Simulation summary

AlMnPtTi (F-43m) was studied in PBEsol, where its computed maximum gap around the Fermi energy equals 0.238 eV and its computed E_LUMO − E_HOMO equals 0.238 eV.